Relaxed structures from a DFT study of the reaction O-SiH(NMe2)(OH)* + H2O → O-SiH(OH)2* + HNMe2 (co-reactant's ligand exchange; following O-H* + SiH(NMe2)3 → O-SiH(NMe2)2* + HNMe2 and then O-SiH(NMe2)2* + H2O → O-SiH(NMe2)(OH)* + HNMe2; the grafted Si is bonded to one O of the surface) on α-cristobalite SiO2(101) with 4.9 single silanols per nm²

They can include metastable forms, forms that only their symmetry keeps from distorting, and reference structures, such as a clean host or a free molecule. Many lattices were held, and may come from another functional. Learned potentials proposed many of the starting structures, and made any amorphous part.

A slab (2 C, 25 H, 1 N, 66 O and 33 Si atoms), relaxed in r2SCAN+rVV10 with the first 40 atoms held:
127
Lattice="12.8567 0 0 -2.0524 12.6918 0 0 0 25" pbc="T T F"
H 7.08 2.814 6
H 3.353 5.987 6
H -0.375 9.16 6
H 8.755 12.333 6
H 1.73 0.184 6.474
H 10.859 3.357 6.474
H 7.132 6.53 6.474
H 3.405 9.703 6.474
O 5.86 1.102 7.332
O 2.133 4.275 7.332
O 11.262 7.448 7.332
O 7.535 10.621 7.332
Si 6.589 2.542 7.355
Si 2.862 5.715 7.355
Si -0.866 8.888 7.355
Si 8.264 12.061 7.355
Si 2.254 0.295 7.843
O 9.267 0.518 7.774
Si 11.383 3.467 7.843
O 5.539 3.691 7.774
Si 7.656 6.64 7.843
O 1.812 6.864 7.774
Si 3.929 9.813 7.843
O 10.941 10.037 7.774
O 0 2.816 7.898
O 9.129 5.989 7.898
O 5.402 9.162 7.898
O 1.675 12.335 7.898
Si 5.232 0.017 8.345
O 2.383 1.84 8.29
Si 1.505 3.19 8.345
O 11.512 5.013 8.29
Si 10.634 6.363 8.345
O 7.785 8.186 8.29
Si 6.907 9.536 8.345
O 4.058 11.358 8.29
O 7.806 2.577 8.414
O 4.078 5.75 8.414
O 0.351 8.923 8.414
O 9.481 12.096 8.414
Si 1.646 8.063 8.844
Si 10.777 11.239 8.847
Si 9.111 1.722 8.852
O 10.409 2.681 8.863
Si 5.377 4.891 8.856
O 6.681 5.847 8.865
O 2.953 9.015 8.869
O -0.772 12.188 8.867
O 5.217 0.644 9.825
O 1.568 3.866 9.805
O 10.701 7.012 9.818
O 6.899 10.154 9.846
O 1.425 7.441 10.32
O 10.533 10.666 10.335
O 8.968 1.16 10.361
O 5.194 4.317 10.359
O 0.28 2.099 11.213
O 9.267 5.315 11.192
Si 4.687 0.434 11.333
Si 0.968 3.56 11.261
Si 10.049 6.73 11.258
Si 6.339 9.925 11.345
O 5.549 8.512 11.381
O 1.925 11.687 11.478
O -0.12 4.706 11.623
O 9.029 7.921 11.619
O 3.643 1.612 11.697
Si 1.981 7.635 11.82
O -0.223 10.163 11.839
Si -1.694 10.813 11.819
O 5.341 11.118 11.78
Si 9.534 1.37 11.869
Si 5.724 4.507 11.88
O 3.441 6.969 11.978
O 11.02 0.778 12.056
O 7.205 3.888 12.062
O 2.115 9.176 12.239
O 5.973 0.587 12.299
Si 12.575 1.078 12.349
O 9.621 2.938 12.264
Si 8.74 4.286 12.333
O 5.845 6.068 12.278
O -1.551 12.363 12.257
O 2.138 3.664 12.366
O 11.215 6.722 12.386
Si 4.941 7.404 12.395
O 7.565 9.934 12.404
Si 1.252 10.554 12.429
Si -0.329 5.849 12.74
Si 3.411 2.765 12.816
O 0.944 6.863 12.83
Si 8.873 9.054 12.768
O 10.175 10.016 12.834
Si 5.157 12.359 12.804
O 8.546 0.571 12.855
O 4.728 3.716 12.882
O -0.058 1.775 13.806
O 8.901 5.017 13.788
O 4.896 7.965 13.92
O 1.195 10.926 13.971
H 0.853 1.752 14.145
H 9.762 4.91 14.213
O -0.62 5.186 14.202
H 8.656 7.373 14.21
O 8.653 8.339 14.212
O 3.001 2.152 14.25
H -0.296 4.286 14.337
H 5.682 8.396 14.269
O 4.793 11.859 14.298
H 0.821 8.038 14.466
H 3.55 1.418 14.638
H 0.97 9.748 14.685
H 1.926 12.01 14.658
H 6.261 2.226 14.944
O 4.455 0.111 15.112
H -1.292 8.935 15.06
N 0.795 8.746 15.206
Si 6.045 0.04 15.446
O 6.622 1.561 15.539
H 2.846 8.513 15.573
C -0.542 8.744 15.831
C 1.912 8.497 16.138
H -0.738 7.782 16.308
H 1.791 7.529 16.627
H -0.584 9.542 16.573
H 4.283 12.073 16.726
H 1.926 9.288 16.888

A slab (2 C, 25 H, 1 N, 66 O and 33 Si atoms), relaxed in r2SCAN+rVV10 with the first 40 atoms held:
127
Lattice="12.8567 0 0 -2.0524 12.6918 0 0 0 25" pbc="T T F"
H 7.08 2.814 6
H 3.353 5.987 6
H -0.375 9.16 6
H 8.755 12.333 6
H 1.73 0.184 6.474
H 10.859 3.357 6.474
H 7.132 6.53 6.474
H 3.405 9.703 6.474
O 5.86 1.102 7.332
O 2.133 4.275 7.332
O 11.262 7.448 7.332
O 7.535 10.621 7.332
Si 6.589 2.542 7.355
Si 2.862 5.715 7.355
Si -0.866 8.888 7.355
Si 8.264 12.061 7.355
Si 2.254 0.295 7.843
O 9.267 0.518 7.774
Si 11.383 3.467 7.843
O 5.539 3.691 7.774
Si 7.656 6.64 7.843
O 1.812 6.864 7.774
Si 3.929 9.813 7.843
O 10.941 10.037 7.774
O 0 2.816 7.898
O 9.129 5.989 7.898
O 5.402 9.162 7.898
O 1.675 12.335 7.898
Si 5.232 0.017 8.345
O 2.383 1.84 8.29
Si 1.505 3.19 8.345
O 11.512 5.013 8.29
Si 10.634 6.363 8.345
O 7.785 8.186 8.29
Si 6.907 9.536 8.345
O 4.058 11.358 8.29
O 7.806 2.577 8.414
O 4.078 5.75 8.414
O 0.351 8.923 8.414
O 9.481 12.096 8.414
Si 9.104 1.721 8.845
Si 5.381 4.892 8.844
Si 10.774 11.238 8.849
O 10.41 2.671 8.865
O 6.679 5.852 8.864
Si 1.652 8.066 8.86
O 2.954 9.022 8.865
O -0.772 12.186 8.87
O 5.231 0.624 9.841
O 1.567 3.796 9.843
O 10.692 7.018 9.815
O 6.908 10.189 9.824
O 8.882 1.15 10.337
O 5.215 4.27 10.321
O 10.512 10.667 10.336
O 1.478 7.509 10.37
O 9.282 5.293 11.182
Si 4.624 0.392 11.316
O 0.157 2.096 11.254
Si 0.934 3.516 11.299
Si 10.041 6.721 11.254
O 5.483 8.533 11.26
Si 6.286 9.937 11.291
O 1.809 11.657 11.368
O -0.1 4.714 11.631
O 8.995 7.896 11.608
O 3.606 1.595 11.674
O 5.29 11.139 11.701
Si 9.452 1.34 11.838
Si 5.746 4.514 11.83
Si 11.064 10.804 11.848
Si 1.968 7.674 11.91
O -0.318 10.16 11.923
O 10.909 0.666 11.96
O 7.215 3.889 12.068
O 5.868 6.089 12.14
O 3.447 7.064 12.122
O 9.615 2.898 12.236
Si 12.428 1.047 12.346
Si 8.759 4.265 12.328
O -1.644 12.351 12.307
O 5.826 0.462 12.395
O 11.206 6.727 12.376
Si 5.001 7.434 12.355
O 2.052 9.226 12.363
O 7.484 9.922 12.376
Si 1.167 10.58 12.4
O 2.077 3.531 12.451
Si 8.774 9.026 12.747
O 8.432 0.597 12.843
Si 3.457 2.753 12.805
O 4.701 3.777 12.809
Si -0.34 5.855 12.754
O 0.933 6.848 12.846
O 10.066 9.997 12.837
Si 5.096 12.313 12.795
O 12.553 1.729 13.814
O 8.964 4.975 13.785
O 5.226 7.999 13.859
O 1.082 11.207 13.893
H 9.864 4.926 14.142
H 6.142 8.127 14.146
O -0.705 5.145 14.177
O 8.413 8.305 14.163
O 3.452 2.13 14.303
H -0.351 4.257 14.319
H 8.718 7.397 14.279
O 4.858 11.688 14.265
H 0.261 1.219 14.429
H 2.719 1.55 14.603
H 1.843 11.145 14.598
H -0.005 12.263 14.631
H 3.782 9.378 14.946
O 1.615 0.315 15.13
H 4.934 1.33 15.089
Si 4.125 12.139 15.648
O 5.618 0.957 15.678
H 2.208 8.998 15.661
C 3.126 9.582 15.791
N 2.792 11.015 15.852
H 1.636 0.066 16.059
H 3.62 9.243 16.711
H 5.092 12.02 16.753
H 0.966 10.768 16.869
C 1.917 11.299 16.995
H 1.729 12.372 17.066
H 2.36 10.965 17.943

A slab (2 C, 25 H, 1 N, 66 O and 33 Si atoms), relaxed in r2SCAN+rVV10 with the first 40 atoms held:
127
Lattice="12.8567 0 0 -2.0524 12.6918 0 0 0 25" pbc="T T F"
H 7.08 2.814 6
H 3.353 5.987 6
H -0.375 9.16 6
H 8.755 12.333 6
H 1.73 0.184 6.474
H 10.859 3.357 6.474
H 7.132 6.53 6.474
H 3.405 9.703 6.474
O 5.86 1.102 7.332
O 2.133 4.275 7.332
O 11.262 7.448 7.332
O 7.535 10.621 7.332
Si 6.589 2.542 7.355
Si 2.862 5.715 7.355
Si -0.866 8.888 7.355
Si 8.264 12.061 7.355
Si 2.254 0.295 7.843
O 9.267 0.518 7.774
Si 11.383 3.467 7.843
O 5.539 3.691 7.774
Si 7.656 6.64 7.843
O 1.812 6.864 7.774
Si 3.929 9.813 7.843
O 10.941 10.037 7.774
O 0 2.816 7.898
O 9.129 5.989 7.898
O 5.402 9.162 7.898
O 1.675 12.335 7.898
Si 5.232 0.017 8.345
O 2.383 1.84 8.29
Si 1.505 3.19 8.345
O 11.512 5.013 8.29
Si 10.634 6.363 8.345
O 7.785 8.186 8.29
Si 6.907 9.536 8.345
O 4.058 11.358 8.29
O 7.806 2.577 8.414
O 4.078 5.75 8.414
O 0.351 8.923 8.414
O 9.481 12.096 8.414
Si 9.104 1.721 8.846
Si 5.382 4.892 8.844
Si 10.774 11.238 8.849
O 10.41 2.671 8.866
O 6.679 5.853 8.864
Si 1.652 8.066 8.86
O 2.954 9.022 8.865
O -0.772 12.186 8.87
O 5.231 0.625 9.841
O 1.568 3.797 9.842
O 10.693 7.016 9.816
O 6.909 10.188 9.825
O 8.879 1.152 10.338
O 5.218 4.272 10.322
O 10.512 10.664 10.335
O 1.479 7.508 10.37
O 9.286 5.291 11.186
Si 4.625 0.39 11.316
O 0.158 2.094 11.25
Si 0.934 3.514 11.298
Si 10.044 6.719 11.256
O 5.488 8.531 11.262
Si 6.289 9.936 11.293
O 1.814 11.653 11.368
O -0.102 4.709 11.63
O 8.998 7.893 11.611
O 3.603 1.59 11.676
O 5.292 11.135 11.706
Si 9.451 1.339 11.839
Si 5.747 4.514 11.832
Si 11.065 10.802 11.847
Si 1.97 7.671 11.91
O -0.316 10.159 11.919
O 10.909 0.664 11.954
O 7.217 3.89 12.072
O 5.869 6.088 12.147
O 3.451 7.065 12.123
O 9.617 2.897 12.24
Si 12.428 1.045 12.341
Si 8.761 4.264 12.332
O -1.644 12.349 12.304
O 5.827 0.462 12.395
O 11.21 6.726 12.378
Si 5.004 7.434 12.357
O 2.051 9.222 12.367
O 7.488 9.921 12.377
Si 1.168 10.578 12.4
O 2.076 3.529 12.45
Si 8.777 9.025 12.749
O 8.432 0.595 12.844
Si 3.456 2.75 12.804
O 4.7 3.774 12.807
Si -0.338 5.851 12.754
O 0.938 6.841 12.846
O 10.071 9.995 12.839
Si 5.096 12.312 12.798
O 12.551 1.729 13.809
O 8.968 4.974 13.788
O 5.229 8.003 13.86
O 1.08 11.206 13.891
H 9.868 4.926 14.145
H 6.145 8.137 14.144
O -0.7 5.14 14.177
O 8.417 8.303 14.165
O 3.45 2.129 14.303
H -0.353 4.249 14.312
H 8.711 7.389 14.273
O 4.854 11.688 14.268
H 0.257 1.217 14.426
H 2.716 1.552 14.604
H 1.841 11.144 14.597
H -0.01 12.263 14.629
H 3.784 9.381 14.941
O 1.608 0.313 15.13
H 4.925 1.33 15.091
O 5.609 0.956 15.679
H 2.214 8.993 15.66
Si 4.119 12.14 15.65
C 3.13 9.581 15.787
N 2.789 11.012 15.85
H 1.619 0.057 16.056
H 3.628 9.243 16.706
H 5.084 12.02 16.757
H 0.964 10.745 16.865
C 1.909 11.288 16.992
H 1.709 12.36 17.06
H 2.355 10.961 17.94

A slab (2 C, 25 H, 1 N, 66 O and 33 Si atoms), relaxed in r2SCAN+rVV10 with the first 40 atoms held:
127
Lattice="12.8567 0 0 -2.0524 12.6918 0 0 0 25" pbc="T T F"
H 7.08 2.814 6
H 3.353 5.987 6
H -0.375 9.16 6
H 8.755 12.333 6
H 1.73 0.184 6.474
H 10.859 3.357 6.474
H 7.132 6.53 6.474
H 3.405 9.703 6.474
O 5.86 1.102 7.332
O 2.133 4.275 7.332
O 11.262 7.448 7.332
O 7.535 10.621 7.332
Si 6.589 2.542 7.355
Si 2.862 5.715 7.355
Si -0.866 8.888 7.355
Si 8.264 12.061 7.355
Si 2.254 0.294 7.843
O 9.266 0.518 7.774
Si 11.383 3.467 7.843
O 5.539 3.691 7.774
Si 7.656 6.64 7.843
O 1.812 6.864 7.774
Si 3.929 9.813 7.843
O 10.942 10.037 7.774
O 0 2.816 7.898
O 9.129 5.989 7.898
O 5.402 9.162 7.898
O 1.675 12.335 7.898
Si 5.232 0.017 8.345
O 2.383 1.84 8.29
Si 1.505 3.19 8.345
O 11.512 5.013 8.29
Si 10.634 6.363 8.345
O 7.785 8.186 8.29
Si 6.907 9.536 8.345
O 4.058 11.358 8.29
O 7.806 2.577 8.414
O 4.078 5.75 8.414
O 0.351 8.923 8.414
O 9.48 12.096 8.414
Si 9.104 1.721 8.846
Si 5.381 4.892 8.844
Si 10.774 11.238 8.849
O 10.411 2.671 8.867
O 6.679 5.853 8.865
Si 1.652 8.066 8.86
O 2.955 9.022 8.867
O -0.772 12.186 8.871
O 5.233 0.626 9.84
O 1.573 3.801 9.841
O 10.694 7.016 9.816
O 6.91 10.185 9.827
O 8.878 1.152 10.338
O 5.216 4.275 10.324
O 10.512 10.666 10.336
O 1.476 7.51 10.371
O 0.165 2.094 11.242
O 9.286 5.29 11.184
Si 4.631 0.388 11.317
Si 0.94 3.515 11.295
Si 10.046 6.718 11.256
O 5.492 8.527 11.268
Si 6.295 9.931 11.296
O 1.825 11.649 11.369
O -0.098 4.709 11.629
O 9.003 7.893 11.616
O 3.607 1.584 11.681
O 5.298 11.131 11.712
Si 9.456 1.34 11.837
Si 5.747 4.512 11.834
Si 11.07 10.804 11.846
O 10.914 0.666 11.948
Si 1.969 7.67 11.91
O -0.311 10.162 11.915
O 7.217 3.887 12.068
O 3.449 7.06 12.117
O 9.619 2.897 12.24
O 5.869 6.085 12.157
Si 12.432 1.048 12.335
Si 8.761 4.263 12.33
O -1.639 12.352 12.303
O 5.837 0.462 12.392
O 2.08 3.527 12.448
O 11.212 6.722 12.378
Si 5.001 7.431 12.361
O 2.053 9.22 12.37
O 7.493 9.916 12.382
Si 1.172 10.577 12.4
O 8.442 0.593 12.845
Si 3.458 2.747 12.806
O 4.704 3.769 12.81
Si -0.335 5.848 12.754
O 0.938 6.841 12.848
Si 8.785 9.025 12.754
O 10.076 9.999 12.841
Si 5.105 12.312 12.799
O 12.553 1.738 13.801
O 8.964 4.974 13.786
O 5.211 8.001 13.865
O 1.077 11.207 13.89
H 9.863 4.923 14.144
O -0.696 5.132 14.175
H 6.123 8.14 14.156
O 8.437 8.305 14.173
O 3.449 2.13 14.307
H -0.36 4.235 14.298
H 8.715 7.385 14.269
O 4.863 11.696 14.272
H 0.253 1.225 14.421
H 2.716 1.552 14.608
H 1.839 11.165 14.592
H -0.025 12.263 14.625
H 3.773 9.403 14.965
O 1.597 0.314 15.127
H 4.941 1.352 15.09
O 5.636 0.986 15.67
H 2.197 9.034 15.681
Si 4.129 12.163 15.651
C 3.117 9.615 15.807
N 2.788 11.05 15.857
H 1.594 0.049 16.051
H 3.608 9.281 16.731
H 5.094 12.041 16.758
H 0.958 10.808 16.868
C 1.907 11.345 16.992
H 1.716 12.419 17.049
H 2.347 11.022 17.946

A slab (18 H, 66 O and 33 Si atoms), relaxed in r2SCAN+rVV10 with the first 40 atoms held:
117
Lattice="12.8567 0 0 -2.0524 12.6918 0 0 0 25" pbc="T T F"
H 7.08 2.814 6
H 3.353 5.987 6
H -0.375 9.16 6
H 8.755 12.333 6
H 1.73 0.184 6.474
H 10.859 3.357 6.474
H 7.132 6.53 6.474
H 3.405 9.703 6.474
O 5.86 1.102 7.332
O 2.133 4.275 7.332
O 11.262 7.448 7.332
O 7.535 10.621 7.332
Si 6.589 2.542 7.355
Si 2.862 5.715 7.355
Si -0.866 8.888 7.355
Si 8.264 12.061 7.355
Si 2.254 0.295 7.843
O 9.267 0.518 7.774
Si 11.383 3.467 7.843
O 5.539 3.691 7.774
Si 7.656 6.64 7.843
O 1.812 6.864 7.774
Si 3.929 9.813 7.843
O 10.941 10.037 7.774
O 0 2.816 7.898
O 9.129 5.989 7.898
O 5.402 9.162 7.898
O 1.675 12.335 7.898
Si 5.232 0.017 8.345
O 2.383 1.84 8.29
Si 1.505 3.19 8.345
O 11.512 5.013 8.29
Si 10.634 6.363 8.345
O 7.785 8.186 8.29
Si 6.907 9.536 8.345
O 4.058 11.358 8.29
O 7.806 2.577 8.414
O 4.078 5.75 8.414
O 0.351 8.923 8.414
O 9.481 12.096 8.414
Si 9.111 1.723 8.846
Si 10.773 11.236 8.849
O 10.409 2.68 8.863
Si 5.379 4.893 8.855
O 6.68 5.85 8.865
Si 1.648 8.065 8.852
O 2.955 9.017 8.869
O -0.773 12.184 8.868
O 5.264 0.623 9.842
O 1.553 3.822 9.829
O 10.679 7.019 9.815
O 6.905 10.159 9.836
O 8.952 1.147 10.344
O 1.434 7.485 10.346
O 10.497 10.661 10.331
O 5.2 4.331 10.361
O 0.163 2.098 11.228
O 9.202 5.344 11.182
Si 10.002 6.749 11.247
Si 4.617 0.368 11.298
Si 0.91 3.535 11.277
O 5.483 8.525 11.328
Si 6.286 9.935 11.307
O 1.775 11.648 11.283
O 3.606 1.584 11.629
O -0.14 4.715 11.619
O 8.982 7.945 11.598
O 5.297 11.157 11.676
Si 11.062 10.808 11.839
Si 9.464 1.392 11.861
Si 5.686 4.525 11.896
Si 1.916 7.66 11.881
O -0.327 10.147 11.891
O 10.921 0.755 12.12
O 7.167 3.924 12.125
O 3.393 7.04 12.079
O 9.584 2.961 12.221
Si 8.714 4.315 12.341
O 5.783 6.089 12.305
O 2.042 9.213 12.309
Si 1.163 10.576 12.342
O -1.634 12.36 12.26
O 5.779 0.399 12.427
Si 12.482 1.07 12.37
O 2.063 3.561 12.414
O 11.159 6.725 12.377
Si 4.915 7.448 12.4
O 7.474 9.948 12.402
Si -0.385 5.854 12.745
O 8.393 0.662 12.817
Si 3.391 2.706 12.779
O 4.656 3.716 12.843
O 0.886 6.851 12.832
Si 8.771 9.054 12.762
O 10.062 10.026 12.844
Si 5.105 12.322 12.783
O -0.135 1.753 13.831
O 8.948 5.018 13.796
O 1.174 11.236 13.814
O 4.988 8.095 13.904
H 9.857 4.975 14.131
H 0.764 1.671 14.186
O 3.078 2.007 14.212
O -0.752 5.143 14.166
O 8.421 8.322 14.171
H -0.383 4.266 14.324
H 8.714 7.407 14.274
H 5.88 8.23 14.254
O 5.012 11.687 14.262
H 3.597 1.231 14.477
H 1.693 10.762 14.489
H 3.645 9.377 14.861
O 3.199 10.098 15.338
Si 4.073 11.463 15.558
O 2.973 12.67 15.716
H 5.139 0.567 16.466
H 4.928 11.394 16.751

A slab (18 H, 66 O and 33 Si atoms), relaxed in r2SCAN+rVV10 with the first 40 atoms held:
117
Lattice="12.8567 0 0 -2.0524 12.6918 0 0 0 25" pbc="T T F"
H 7.08 2.814 6
H 3.353 5.987 6
H -0.375 9.16 6
H 8.755 12.333 6
H 1.73 0.184 6.474
H 10.859 3.357 6.474
H 7.132 6.53 6.474
H 3.405 9.703 6.474
O 5.86 1.102 7.332
O 2.133 4.275 7.332
O 11.262 7.448 7.332
O 7.535 10.621 7.332
Si 6.589 2.542 7.355
Si 2.862 5.715 7.355
Si -0.866 8.888 7.355
Si 8.264 12.061 7.355
Si 2.254 0.295 7.843
O 9.267 0.518 7.774
Si 11.383 3.467 7.843
O 5.539 3.691 7.774
Si 7.656 6.64 7.843
O 1.812 6.864 7.774
Si 3.929 9.813 7.843
O 10.941 10.037 7.774
O 0 2.816 7.898
O 9.129 5.989 7.898
O 5.402 9.162 7.898
O 1.675 12.335 7.898
Si 5.232 0.017 8.345
O 2.383 1.84 8.29
Si 1.505 3.19 8.345
O 11.512 5.013 8.29
Si 10.634 6.363 8.345
O 7.785 8.186 8.29
Si 6.907 9.536 8.345
O 4.058 11.358 8.29
O 7.806 2.577 8.414
O 4.078 5.75 8.414
O 0.351 8.923 8.414
O 9.481 12.096 8.414
Si 9.106 1.722 8.841
Si 10.773 11.236 8.849
O 10.411 2.674 8.866
Si 5.381 4.894 8.854
O 6.681 5.851 8.864
Si 1.649 8.066 8.852
O 2.956 9.018 8.868
O -0.775 12.188 8.869
O 5.268 0.62 9.843
O 1.547 3.796 9.844
O 10.687 7.024 9.812
O 6.919 10.162 9.833
O 8.901 1.144 10.33
O 1.44 7.488 10.347
O 10.505 10.659 10.332
O 5.214 4.329 10.36
O 9.27 5.304 11.178
Si 10.027 6.733 11.248
Si 4.627 0.371 11.304
O 0.168 2.109 11.314
Si 0.938 3.535 11.313
O 5.5 8.519 11.31
Si 6.299 9.929 11.302
O 1.767 11.661 11.289
O 3.622 1.596 11.628
O 8.979 7.904 11.606
O -0.096 4.727 11.657
O 5.308 11.147 11.668
Si 9.446 1.353 11.835
Si 11.067 10.787 11.842
Si 5.729 4.531 11.885
Si 1.945 7.672 11.875
O -0.315 10.145 11.897
O 10.898 0.667 12.005
O 7.209 3.923 12.099
O 3.417 7.039 12.058
O 9.613 2.913 12.22
Si 8.761 4.282 12.334
O 5.82 6.094 12.288
O 2.068 9.227 12.295
Si 1.175 10.58 12.349
O -1.654 12.337 12.295
O 5.79 0.383 12.432
Si 12.43 1.031 12.358
O 2.102 3.548 12.438
O 11.189 6.739 12.372
Si 4.939 7.445 12.387
O 7.487 9.928 12.398
O 8.401 0.635 12.822
Si 3.455 2.718 12.788
O 4.708 3.729 12.844
Si -0.353 5.885 12.76
O 0.92 6.876 12.843
Si 8.775 9.023 12.761
O 10.073 9.989 12.839
Si 5.11 12.294 12.796
O -0.248 1.721 13.831
O 8.992 4.982 13.789
O 1.182 11.224 13.829
O 5 8.087 13.89
H 9.9 4.949 14.128
O -0.734 5.209 14.194
O 8.43 8.303 14.176
O 3.363 2.013 14.252
H 8.721 7.389 14.288
H 5.884 8.226 14.257
O 5.021 11.641 14.258
H 2.619 1.413 14.377
H -0.237 4.427 14.456
H 1.744 10.756 14.483
H 12.304 1.214 14.588
H 3.604 9.368 14.879
H 4.704 0.502 15.158
O 3.158 10.108 15.323
Si 4.081 11.452 15.576
O 5.166 0.02 15.856
H 4.946 11.277 16.744

A slab (18 H, 66 O and 33 Si atoms), relaxed in r2SCAN+rVV10 with the first 40 atoms held:
117
Lattice="12.8567 0 0 -2.0524 12.6918 0 0 0 25" pbc="T T F"
H 7.08 2.814 6
H 3.353 5.987 6
H -0.375 9.16 6
H 8.755 12.333 6
H 1.73 0.184 6.474
H 10.859 3.357 6.474
H 7.132 6.53 6.474
H 3.405 9.703 6.474
O 5.86 1.102 7.332
O 2.133 4.275 7.332
O 11.262 7.448 7.332
O 7.535 10.621 7.332
Si 6.589 2.542 7.355
Si 2.862 5.715 7.355
Si -0.866 8.888 7.355
Si 8.264 12.061 7.355
Si 2.254 0.294 7.843
O 9.266 0.518 7.774
Si 11.383 3.467 7.843
O 5.539 3.691 7.774
Si 7.656 6.64 7.843
O 1.812 6.864 7.774
Si 3.929 9.813 7.843
O 10.942 10.037 7.774
O 0 2.816 7.898
O 9.129 5.989 7.898
O 5.402 9.162 7.898
O 1.675 12.335 7.898
Si 5.232 0.017 8.345
O 2.383 1.84 8.29
Si 1.505 3.19 8.345
O 11.512 5.013 8.29
Si 10.634 6.363 8.345
O 7.785 8.186 8.29
Si 6.907 9.536 8.345
O 4.058 11.358 8.29
O 7.806 2.577 8.414
O 4.078 5.75 8.414
O 0.351 8.923 8.414
O 9.48 12.096 8.414
Si 9.111 1.722 8.846
Si 10.773 11.237 8.849
O 10.409 2.68 8.864
Si 5.379 4.894 8.855
O 6.68 5.851 8.865
Si 1.649 8.066 8.852
O 2.956 9.017 8.87
O -0.773 12.185 8.869
O 5.267 0.622 9.843
O 1.553 3.821 9.83
O 10.679 7.02 9.815
O 6.906 10.16 9.836
O 8.95 1.143 10.343
O 1.435 7.487 10.346
O 10.499 10.661 10.331
O 5.2 4.331 10.361
O 0.16 2.099 11.23
O 9.202 5.344 11.183
Si 10.003 6.749 11.247
Si 4.62 0.368 11.299
Si 0.909 3.535 11.278
O 5.488 8.525 11.33
Si 6.289 9.936 11.308
O 1.778 11.648 11.283
O 3.61 1.584 11.63
O -0.138 4.717 11.622
O 8.984 7.946 11.599
O 5.299 11.156 11.679
Si 11.066 10.809 11.838
Si 9.464 1.39 11.859
Si 5.687 4.524 11.896
Si 1.919 7.661 11.88
O -0.323 10.148 11.891
O 10.919 0.75 12.118
O 7.168 3.922 12.126
O 3.396 7.039 12.076
O 9.586 2.959 12.214
Si 8.715 4.312 12.34
O 5.785 6.088 12.305
O 2.045 9.213 12.31
Si 1.168 10.577 12.342
O -1.632 12.361 12.259
O 5.781 0.397 12.43
Si 12.479 1.068 12.369
O 2.063 3.559 12.414
O 11.161 6.726 12.377
Si 4.917 7.446 12.398
O 7.478 9.951 12.401
Si -0.384 5.857 12.746
O 8.394 0.662 12.818
Si 3.392 2.706 12.78
O 4.656 3.716 12.843
O 0.889 6.852 12.833
Si 8.775 9.056 12.761
O 10.067 10.026 12.844
Si 5.108 12.321 12.787
O -0.142 1.747 13.832
O 8.95 5.009 13.798
O 1.181 11.237 13.815
O 4.988 8.091 13.905
H 9.861 4.971 14.129
H 0.757 1.67 14.185
O 3.079 2.008 14.214
O -0.754 5.154 14.169
O 8.423 8.326 14.171
H -0.368 4.287 14.345
H 8.723 7.415 14.281
H 5.88 8.226 14.254
O 5.019 11.686 14.266
H 3.596 1.232 14.478
H 1.706 10.764 14.487
H 3.657 9.362 14.846
O 3.212 10.08 15.329
Si 4.09 11.439 15.565
O 2.993 12.643 15.754
H 5.171 0.53 16.511
H 4.956 11.352 16.75

A slab (18 H, 66 O and 33 Si atoms), relaxed in r2SCAN+rVV10 with the first 40 atoms held:
117
Lattice="12.8567 0 0 -2.0524 12.6918 0 0 0 25" pbc="T T F"
H 7.08 2.814 6
H 3.353 5.987 6
H -0.375 9.16 6
H 8.755 12.333 6
H 1.73 0.184 6.474
H 10.859 3.357 6.474
H 7.132 6.53 6.474
H 3.405 9.703 6.474
O 5.86 1.102 7.332
O 2.133 4.275 7.332
O 11.262 7.448 7.332
O 7.535 10.621 7.332
Si 6.589 2.542 7.355
Si 2.862 5.715 7.355
Si -0.866 8.888 7.355
Si 8.264 12.061 7.355
Si 2.254 0.295 7.843
O 9.267 0.518 7.774
Si 11.383 3.467 7.843
O 5.539 3.691 7.774
Si 7.656 6.64 7.843
O 1.812 6.864 7.774
Si 3.929 9.813 7.843
O 10.941 10.037 7.774
O 0 2.816 7.898
O 9.129 5.989 7.898
O 5.402 9.162 7.898
O 1.675 12.335 7.898
Si 5.232 0.017 8.345
O 2.383 1.84 8.29
Si 1.505 3.19 8.345
O 11.512 5.013 8.29
Si 10.634 6.363 8.345
O 7.785 8.186 8.29
Si 6.907 9.536 8.345
O 4.058 11.358 8.29
O 7.806 2.577 8.414
O 4.078 5.75 8.414
O 0.351 8.923 8.414
O 9.481 12.096 8.414
Si 9.111 1.723 8.845
Si 10.774 11.236 8.85
O 10.41 2.679 8.866
Si 5.379 4.892 8.854
O 6.68 5.849 8.865
Si 1.65 8.064 8.857
O 2.952 9.023 8.866
O -0.771 12.186 8.869
O 1.544 3.854 9.81
O 10.676 7.018 9.816
O 6.918 10.169 9.83
O 5.228 0.618 9.854
O 8.946 1.144 10.344
O 5.208 4.294 10.349
O 10.511 10.664 10.333
O 1.459 7.485 10.353
O 0.2 2.11 11.217
O 9.21 5.351 11.203
Si 4.63 0.397 11.333
Si 0.898 3.57 11.254
Si 10.008 6.76 11.255
O 5.493 8.529 11.304
Si 6.299 9.928 11.298
O 1.831 11.666 11.432
O -0.174 4.724 11.603
O 8.992 7.959 11.605
O 3.629 1.597 11.738
O 5.309 11.157 11.663
Si 9.496 1.387 11.847
Si 11.083 10.817 11.84
Si 5.714 4.523 11.874
Si 1.949 7.656 11.892
O -0.313 10.143 11.897
O 10.957 0.756 12.077
O 7.184 3.896 12.118
O 3.428 7.042 12.088
O 9.605 2.953 12.21
O 5.833 6.09 12.22
O -1.6 12.373 12.247
Si 8.728 4.303 12.346
O 2.045 9.208 12.321
O 5.851 0.457 12.425
Si 12.512 1.079 12.352
O 2.073 3.644 12.36
O 11.169 6.749 12.381
Si 4.96 7.442 12.395
O 7.482 9.96 12.397
Si 1.159 10.557 12.42
Si -0.381 5.865 12.74
O 8.457 0.635 12.831
Si 3.373 2.8 12.805
O 0.911 6.83 12.824
Si 8.784 9.074 12.765
O 10.071 10.051 12.844
Si 5.161 12.308 12.775
O 4.68 3.75 12.855
O -0.134 1.768 13.813
O 8.954 4.974 13.815
O 5.096 8.033 13.894
O 1.017 11.093 13.93
H 5.137 0.568 14.099
H 9.867 4.949 14.143
H 0.765 1.731 14.174
O -0.758 5.152 14.158
H 5.986 8.2 14.229
O 8.438 8.354 14.179
O 2.956 2.22 14.263
H -0.359 4.293 14.34
H 8.752 7.452 14.311
H 1.618 11.732 14.344
O 4.975 11.692 14.257
H 3.564 1.679 14.788
O 4.9 0.287 15.006
Si 4.107 12.052 15.591
H 3.566 10.859 16.235
H 7.542 0.918 16.468
O 7.029 0.142 16.707
